DFT results

L12 Fe3Pt [Pm-3m] by PBEsol → heat of formation 0.0 eV/atom
YSc2Hf3N6 [C2/m] by r²SCAN → heat of formation -2.1 eV/atom
Ti2Si (titanium silicide) [P-62m] by OFR2 (remark: doubtful: it includes the strain energy of another functional's geometry) → heat of formation -0.7 eV/atom
BiSb3Se2Te4 [Pm] by r²SCAN+D3(BJ) → heat of formation -0.2 eV/atom
Pt-Ag compound PtAg [P-3m1] by PET-OMAD-S (machine-learned potential) → heat of formation 0.0 eV/atom
Br4Cl2CsLiTe [C2] by mBEEF (remark: doubtful: the cell isn't fully relaxed) → heat of formation -1.3 eV/atom
Mg2Ti3In [Amm2] by AM05 (remark: doubtful: it includes the strain energy of another functional's geometry) → heat of formation 0.1 eV/atom
BrHIn [C2/m] by r²SCAN → heat of formation -0.5 eV/atom
C2NZr3 [P-3m1] by SCAN+rVV10 (remark: doubtful: it includes the strain energy of another functional's geometry) → heat of formation -1.4 eV/atom
NbGe2 [P6422] by OFR2 (remark: doubtful: it includes the strain energy of another functional's geometry) → heat of formation -0.3 eV/atom [lab value: formation enthalpy = -87.1 kJ/mol (hexagonal, 298 K, derived from disproportionation temperature and thermodynamic data)]
HfTiV2Ge2 (hafnium titanium vanadium germanide) [Cmcm] by MACE-MPA-0 (machine-learned potential) → heat of formation -0.6 eV/atom
NbSnSe4 [C2/m], sheet, 1 layer by SevenNet-0 (machine-learned potential) (remark: doubtful: it includes the strain energy of another functional's geometry) → heat of formation -0.6 eV/atom
GeI4KRb [Cmcm] by PET-MAD-S 1.6+D3(BJ) (machine-learned potential) → heat of formation -1.3 eV/atom
Sn4S5 (tin sulfide) [I4/m] by LDA (remark: doubtful: it includes the strain energy of another functional's geometry) → heat of formation -0.5 eV/atom
Ti-Ag compound TiAg8 [I4/mmm] by HSE06 (remark: doubtful: it includes the strain energy of another functional's geometry) → heat of formation 0.1 eV/atom
Ti-Ag-Au compound Ti4Ag5Au [Amm2] by PBEsol → heat of formation 0.0 eV/atom